{"compound": "C₈₇Si₁₃ glass (mass density 2.571 g cm⁻³)", "method": "r2SCAN+rVV10", "remark": "a learned potential made the glass", "Cahill-Pohl minimum thermal conductivity at 300 K [W/(m K)]": 1.8, "Cahill-Pohl minimum thermal conductivity at high temperature [W/(m K)]": 3.4, "longitudinal speed of sound [km/s]": 12.1, "transverse speed of sound [km/s]": 7.16}
{"compound": "amorphous Ge23Sb22In6Se49", "method": "r2SCAN+rVV10", "remark": "a learned potential made the glass; its conductivities tend to be high", "Cahill-Pohl minimum thermal conductivity at 300 K [W/(m K)]": 0.33, "Cahill-Pohl minimum thermal conductivity at high temperature [W/(m K)]": 0.33, "longitudinal speed of sound [km/s]": 2.65, "transverse speed of sound [km/s]": 1.47}
{"compound": "Sb₁₀Te₂₁Se₆₉ glass (at.%)", "method": "r2SCAN+rVV10", "remark": "a learned potential made the glass; its conductivities tend to be high", "Cahill-Pohl minimum thermal conductivity at 300 K [W/(m K)]": 0.24, "Cahill-Pohl minimum thermal conductivity at high temperature [W/(m K)]": 0.24, "longitudinal speed of sound [km/s]": 2.10, "transverse speed of sound [km/s]": 1.12}
{"compound": "(HfO₂)₀.₄₉₂(SiO₂)₀.₃₉₁(Al₂O₃)₀.₁₁₇ glass", "method": "r2SCAN+rVV10", "remark": "a learned potential made the glass", "Cahill-Pohl minimum thermal conductivity at 300 K [W/(m K)]": 0.97, "Cahill-Pohl minimum thermal conductivity at high temperature [W/(m K)]": 1.1, "longitudinal speed of sound [km/s]": 5.15, "transverse speed of sound [km/s]": 2.78}
{"compound": "Sb₆₀Te₄₀ glass", "method": "r2SCAN+rVV10", "remark": "a learned potential made the glass; its conductivities tend to be high", "Cahill-Pohl minimum thermal conductivity at 300 K [W/(m K)]": 0.25, "Cahill-Pohl minimum thermal conductivity at high temperature [W/(m K)]": 0.25, "longitudinal speed of sound [km/s]": 2.29, "transverse speed of sound [km/s]": 1.24}
{"compound": "amorphous Si81Y14Al5 oxynitride with 19% N", "method": "r2SCAN+rVV10", "remark": "a learned potential made the glass", "Cahill-Pohl minimum thermal conductivity at 300 K [W/(m K)]": 1.2, "Cahill-Pohl minimum thermal conductivity at high temperature [W/(m K)]": 1.4, "longitudinal speed of sound [km/s]": 6.47, "transverse speed of sound [km/s]": 3.68}
{"compound": "(SiO₂)₀.₆(SrO)₀.₄ glass", "method": "r2SCAN+rVV10", "remark": "a learned potential made the glass", "Cahill-Pohl minimum thermal conductivity at 300 K [W/(m K)]": 0.88, "Cahill-Pohl minimum thermal conductivity at high temperature [W/(m K)]": 0.97, "longitudinal speed of sound [km/s]": 4.99, "transverse speed of sound [km/s]": 2.72}
{"compound": "Si₀.₇₅Sr₀.₂₅O₀.₄₃N₀.₈₈ glass", "method": "r2SCAN+rVV10", "remark": "a learned potential made the glass", "Cahill-Pohl minimum thermal conductivity at 300 K [W/(m K)]": 1.2, "Cahill-Pohl minimum thermal conductivity at high temperature [W/(m K)]": 1.4, "longitudinal speed of sound [km/s]": 6.74, "transverse speed of sound [km/s]": 3.74}
{"compound": "amorphous tin indium aluminum gallium oxide (In/(Sn+In+Al+Ga) = 0.28, Al/(Sn+In+Al+Ga) = 0.25, Ga/(Sn+In+Al+Ga) = 0.18)", "method": "r2SCAN+rVV10", "remark": "a learned potential made the glass", "Cahill-Pohl minimum thermal conductivity at 300 K [W/(m K)]": 0.99, "Cahill-Pohl minimum thermal conductivity at high temperature [W/(m K)]": 1.1, "longitudinal speed of sound [km/s]": 5.33, "transverse speed of sound [km/s]": 2.72}
{"compound": "(Al₂O₃)₀.₂₀₅(TiO₂)₀.₁₅₇(TeO₂)₀.₆₃₉ glass", "method": "r2SCAN+rVV10", "remark": "a learned potential made the glass", "Cahill-Pohl minimum thermal conductivity at 300 K [W/(m K)]": 0.77, "Cahill-Pohl minimum thermal conductivity at high temperature [W/(m K)]": 0.83, "longitudinal speed of sound [km/s]": 4.05, "transverse speed of sound [km/s]": 2.34}
{"compound": "Si₈As₄₈Te₁₈Se₂₆ glass (at.%)", "method": "r2SCAN+rVV10", "remark": "a learned potential made the glass; its conductivities tend to be high", "Cahill-Pohl minimum thermal conductivity at 300 K [W/(m K)]": 0.28, "Cahill-Pohl minimum thermal conductivity at high temperature [W/(m K)]": 0.28, "longitudinal speed of sound [km/s]": 2.35, "transverse speed of sound [km/s]": 1.26}
{"compound": "amorphous Sb32Ge13Te55", "method": "r2SCAN+rVV10", "remark": "a learned potential made the glass; its conductivities tend to be high", "Cahill-Pohl minimum thermal conductivity at 300 K [W/(m K)]": 0.24, "Cahill-Pohl minimum thermal conductivity at high temperature [W/(m K)]": 0.25, "longitudinal speed of sound [km/s]": 2.27, "transverse speed of sound [km/s]": 1.20}
{"compound": "B₄₅N₄₅H₁₀ glass (mass density 3.070 g cm⁻³)", "method": "r2SCAN+rVV10", "remark": "a learned potential made the glass; the glass is under strong stress", "Cahill-Pohl minimum thermal conductivity at 300 K [W/(m K)]": 2.0, "Cahill-Pohl minimum thermal conductivity at high temperature [W/(m K)]": 5.1, "longitudinal speed of sound [km/s]": 14.0, "transverse speed of sound [km/s]": 8.43}
{"compound": "Ge₁₇Sb₃₃S₅₀ glass (at.%)", "method": "r2SCAN+rVV10", "remark": "a learned potential made the glass; its conductivities tend to be high", "Cahill-Pohl minimum thermal conductivity at 300 K [W/(m K)]": 0.34, "Cahill-Pohl minimum thermal conductivity at high temperature [W/(m K)]": 0.35, "longitudinal speed of sound [km/s]": 2.67, "transverse speed of sound [km/s]": 1.52}
{"compound": "Al₀.₅Y₀.₅O₀.₉₃N₀.₃₈ glass", "method": "r2SCAN+rVV10", "remark": "a learned potential made the glass", "Cahill-Pohl minimum thermal conductivity at 300 K [W/(m K)]": 1.1, "Cahill-Pohl minimum thermal conductivity at high temperature [W/(m K)]": 1.3, "longitudinal speed of sound [km/s]": 6.22, "transverse speed of sound [km/s]": 3.26}
{"compound": "amorphous Ge10P5Se78Te7", "method": "r2SCAN+rVV10", "remark": "a learned potential made the glass; its conductivities tend to be high", "Cahill-Pohl minimum thermal conductivity at 300 K [W/(m K)]": 0.24, "Cahill-Pohl minimum thermal conductivity at high temperature [W/(m K)]": 0.25, "longitudinal speed of sound [km/s]": 2.07, "transverse speed of sound [km/s]": 1.13}
{"compound": "(ZnO)₀.₇₆₃(WO₃)₀.₂₀₆(In₂O₃)₀.₀₃₁ glass", "method": "r2SCAN+rVV10", "remark": "a learned potential made the glass", "Cahill-Pohl minimum thermal conductivity at 300 K [W/(m K)]": 0.75, "Cahill-Pohl minimum thermal conductivity at high temperature [W/(m K)]": 0.80, "longitudinal speed of sound [km/s]": 4.01, "transverse speed of sound [km/s]": 2.03}
{"compound": "amorphous As19Ge9S72", "method": "r2SCAN+rVV10", "remark": "a learned potential made the glass; its conductivities tend to be high", "Cahill-Pohl minimum thermal conductivity at 300 K [W/(m K)]": 0.32, "Cahill-Pohl minimum thermal conductivity at high temperature [W/(m K)]": 0.32, "longitudinal speed of sound [km/s]": 2.51, "transverse speed of sound [km/s]": 1.34}
{"compound": "amorphous Hf51Zr29Y12Ti8 oxide", "method": "r2SCAN+rVV10", "remark": "a learned potential made the glass", "Cahill-Pohl minimum thermal conductivity at 300 K [W/(m K)]": 0.96, "Cahill-Pohl minimum thermal conductivity at high temperature [W/(m K)]": 1.1, "longitudinal speed of sound [km/s]": 5.09, "transverse speed of sound [km/s]": 2.64}
{"compound": "Si₀.₇₁Y₀.₂₉O₀.₉₅N₀.₆₁ glass", "method": "r2SCAN+rVV10", "remark": "a learned potential made the glass", "Cahill-Pohl minimum thermal conductivity at 300 K [W/(m K)]": 1.2, "Cahill-Pohl minimum thermal conductivity at high temperature [W/(m K)]": 1.4, "longitudinal speed of sound [km/s]": 6.62, "transverse speed of sound [km/s]": 3.70}
{"compound": "(SnO₂)₀.₇₇(ZnO)₀.₁₃(WO₃)₀.₁ glass", "method": "r2SCAN+rVV10", "remark": "a learned potential made the glass", "Cahill-Pohl minimum thermal conductivity at 300 K [W/(m K)]": 0.90, "Cahill-Pohl minimum thermal conductivity at high temperature [W/(m K)]": 1.0, "longitudinal speed of sound [km/s]": 4.86, "transverse speed of sound [km/s]": 2.54}
{"compound": "B₂₀H₄₀N₃₀Si₁₀ glass (mass density 1.727 g cm⁻³)", "method": "r2SCAN+rVV10", "remark": "a learned potential made the glass", "Cahill-Pohl minimum thermal conductivity at 300 K [W/(m K)]": 1.4, "Cahill-Pohl minimum thermal conductivity at high temperature [W/(m K)]": 1.7, "longitudinal speed of sound [km/s]": 6.49, "transverse speed of sound [km/s]": 3.59}
{"compound": "Si₀.₅₆Al₀.₄₄O₁.₅₅N₀.₁₅ glass", "method": "r2SCAN+rVV10", "remark": "a learned potential made the glass", "Cahill-Pohl minimum thermal conductivity at 300 K [W/(m K)]": 1.2, "Cahill-Pohl minimum thermal conductivity at high temperature [W/(m K)]": 1.5, "longitudinal speed of sound [km/s]": 6.82, "transverse speed of sound [km/s]": 3.93}
{"compound": "Al₀.₄₁Si₀.₃₂Ba₀.₂₇O₁.₁₃N₀.₂₆ glass", "method": "r2SCAN+rVV10", "remark": "a learned potential made the glass", "Cahill-Pohl minimum thermal conductivity at 300 K [W/(m K)]": 0.93, "Cahill-Pohl minimum thermal conductivity at high temperature [W/(m K)]": 1.0, "longitudinal speed of sound [km/s]": 5.32, "transverse speed of sound [km/s]": 2.97}
{"compound": "amorphous Si61Ti18P14Zr7 oxide", "method": "r2SCAN+rVV10", "remark": "a learned potential made the glass", "Cahill-Pohl minimum thermal conductivity at 300 K [W/(m K)]": 0.96, "Cahill-Pohl minimum thermal conductivity at high temperature [W/(m K)]": 1.1, "longitudinal speed of sound [km/s]": 5.15, "transverse speed of sound [km/s]": 3.12}
{"compound": "amorphous Sn61Zn39 oxide", "method": "r2SCAN+rVV10", "remark": "a learned potential made the glass", "Cahill-Pohl minimum thermal conductivity at 300 K [W/(m K)]": 0.97, "Cahill-Pohl minimum thermal conductivity at high temperature [W/(m K)]": 1.1, "longitudinal speed of sound [km/s]": 5.29, "transverse speed of sound [km/s]": 2.65}
{"compound": "amorphous Al57Sr43 oxide", "method": "r2SCAN+rVV10", "remark": "a learned potential made the glass", "Cahill-Pohl minimum thermal conductivity at 300 K [W/(m K)]": 0.94, "Cahill-Pohl minimum thermal conductivity at high temperature [W/(m K)]": 1.1, "longitudinal speed of sound [km/s]": 5.50, "transverse speed of sound [km/s]": 2.96}
{"compound": "amorphous Al61Mg17Ge14Si8 oxide", "method": "r2SCAN+rVV10", "remark": "a learned potential made the glass", "Cahill-Pohl minimum thermal conductivity at 300 K [W/(m K)]": 1.3, "Cahill-Pohl minimum thermal conductivity at high temperature [W/(m K)]": 1.6, "longitudinal speed of sound [km/s]": 7.13, "transverse speed of sound [km/s]": 3.87}
{"compound": "Ge₃₀P₁₀Te₄₃Se₁₇ glass (at.%)", "method": "r2SCAN+rVV10", "remark": "a learned potential made the glass; its conductivities tend to be high", "Cahill-Pohl minimum thermal conductivity at 300 K [W/(m K)]": 0.28, "Cahill-Pohl minimum thermal conductivity at high temperature [W/(m K)]": 0.29, "longitudinal speed of sound [km/s]": 2.43, "transverse speed of sound [km/s]": 1.35}
{"compound": "(Bi₂O₃)₀.₆₁₈(Ga₂O₃)₀.₂(PbO)₀.₁₈₂ glass", "method": "r2SCAN+rVV10", "remark": "a learned potential made the glass", "Cahill-Pohl minimum thermal conductivity at 300 K [W/(m K)]": 0.44, "Cahill-Pohl minimum thermal conductivity at high temperature [W/(m K)]": 0.46, "longitudinal speed of sound [km/s]": 2.65, "transverse speed of sound [km/s]": 1.46}
{"compound": "Si₄₄H₃₃N₂₃ glass (mass density 2.417 g cm⁻³)", "method": "r2SCAN+rVV10", "remark": "a learned potential made the glass", "Cahill-Pohl minimum thermal conductivity at 300 K [W/(m K)]": 1.4, "Cahill-Pohl minimum thermal conductivity at high temperature [W/(m K)]": 1.9, "longitudinal speed of sound [km/s]": 7.95, "transverse speed of sound [km/s]": 4.44}
{"compound": "amorphous In81Mg19 oxide", "method": "r2SCAN+rVV10", "remark": "a learned potential made the glass", "Cahill-Pohl minimum thermal conductivity at 300 K [W/(m K)]": 0.91, "Cahill-Pohl minimum thermal conductivity at high temperature [W/(m K)]": 1.0, "longitudinal speed of sound [km/s]": 5.03, "transverse speed of sound [km/s]": 2.55}